First-principles data

DFT (PBE) gives the (110) surface of CaB6 [Pm-3m] (5.9 Å film) a surface energy of 2.88 J/m².